Computed values

| crystal | symmetry | case | method | remark | result |
|---|---|---|---|---|---|
| Pd2Ga3 | P-3m1, no. 164 | in the unit cell of Pd2Al3 | HSE06 | - | calculated band gap 0.00 eV |
| BaMg2Cu2 | I4/mmm, no. 139 | -0.75% axial strain in the [001] direction | r2SCAN | without LO-TO splitting | top optical phonon 242 cm-1 |
| MoNb2AlC2 | P3m1, no. 156 | - | PBEsol | - | lowest optical phonon at the zone centre (negative if imaginary) 62.04 cm⁻¹ |
| NbGe2 | I4/mmm | on the lattice of WGe2 | PBEsol | - | density of states within about 0.2 eV of the Fermi level 0.302 states/eV per atom; mean Fermi velocity 7.018 10⁵ m/s |
| Mg2ZnN2 | I4/mmm, no. 139 | at a pressure of 8 GPa | PBEsol | without LO-TO splitting | top optical phonon 755 cm-1 |
| As4Te3 | R-3m, no. 166 | at a pressure of 1.5 GPa | LDA | without LO-TO splitting | top optical phonon 221 cm-1 |
| MgYAu2Hg2 | P-3m1, no. 164 | - | r2SCAN | - | density of states within about 0.2 eV of the Fermi level 0.425 states/eV per atom |
| Ti2Nb3N5 | P-6m2, no. 187 | - | PBEsol | - | transverse speed of sound in a polycrystal 5.142 km/s; elastic Debye temperature 782.4 K |